Task: estimate the hybrid DFT (HSE06) result for a defect pair of a W-for-Hf substitution and a Hf vacancy in m-HfO2 (net spin 0 μB at charge -2 and 1 μB at charge -3) (remark: the host also self-traps holes; such barriers missed their lab check, and real ones can be far lower).
Answer: Marcus barrier for valence-band hole capture by the -3 charge state 2.31 eV

Q: What does DD-r2SCAN give for a Zn-for-Zr substitution in monoclinic ZrO2 (net spin 2 μB at charge +2 and 1 μB at charge +1) (remark: the same atoms are lower as another defect; one charge is never the lowest (negative U); from an extrapolated curve; such barriers missed their lab check, and real ones can be far lower)?
A: The Marcus barrier for electron capture in charge state +2 is 2.24 eV.

Task: estimate the HISS result for a Sn-for-Zn substitution in zinc-blende ZnSe in #216 (net spin 0 μB at charge +2 and 1 μB at charge +1) (remark: such barriers missed their lab check, and real ones can be far lower).
Answer: Marcus barrier for electron capture in charge state +2 0.24 eV, ΔE_b for hole capture, q = +1 (classical, from potential energy curves along the configuration coordinate) 0.50 eV and Marcus barrier for valence-band hole capture by the +1 charge state 0.37 eV

Q: What does HISS give for a native O interstitial in monoclinic Ga2O3 (net spin 0 μB at charge 0 and 1 μB at charge -1, in a metastable form at charge 0) (remark: a lower electronic state was found; one charge is never the lowest (negative U); one vibration describes it poorly; the host also self-traps holes; from an extrapolated curve; such barriers missed their lab check, and real ones can be far lower)?
A: The Marcus barrier for valence-band hole capture by the -1 charge state is 0.00 eV.

Q: What does HISS give for a Te-for-O substitution in α-Al2O3 in #167 (net spin 1 μB at charge +3 and 0 μB at charge +2, in a metastable form at charge +2) (remark: one charge is never the lowest (negative U); such barriers missed their lab check, and real ones can be far lower)?
A: The Marcus barrier for electron capture in charge state +3 is 1.94 eV and the Marcus barrier for valence-band hole capture by the +2 charge state is 0.97 eV.

Q: What does HISS give for Zn on Ga's site next to a vacancy of As in zinc-blende GaAs in F-43m (net spin 1 μB at charge +1 and 0 μB at charge 0, in a metastable form at charge 0) (remark: one charge is never the lowest (negative U); one vibration describes it poorly; from an extrapolated curve; such barriers missed their lab check, and real ones can be far lower)?
A: The Marcus barrier for valence-band hole capture by the 0 charge state is 0.05 eV.

Task: estimate the DFT (r2SCAN) result for a P-for-S substitution in sphalerite (ZnS) (net spin 1 μB at charge +2 and 0 μB at charge +1) (remark: one charge is never the lowest (negative U); the spin is unsure; one charge would lose its carrier to a band; from an extrapolated curve; such barriers missed their lab check, and real ones can be far lower).
Answer: Marcus barrier for valence-band hole capture by the +1 charge state 0.35 eV

Q: What does HISS give for C on O's site next to P on Si's site in α-quartz SiO2 in P3221 (net spin 0 μB at charge +3 and 1 μB at charge +2) (remark: one charge is never the lowest (negative U); the pair isn't bound at some charges; an unsure charge correction; other motions may carry the capture; one vibration describes it poorly; such barriers missed their lab check, and real ones can be far lower)?
A: The Marcus barrier for electron capture in charge state +3 is 2.08 eV.

Task: estimate the hybrid DFT (HSE06) result for a Sc-for-Ti substitution in anatase TiO2 in #141 (net spin 1 μB at charge 0 and 0 μB at charge -1) (remark: the same atoms are lower as another defect; from an extrapolated curve; such barriers missed their lab check, and real ones can be far lower).
Answer: Marcus barrier for electron capture in charge state 0 0.45 eV